Computed values

beta-TaON (P21/c), Ta vacancy by r2SCAN with HSE06 band edges -> emission width at 300 K (electron capture at charge -3) 0.47 eV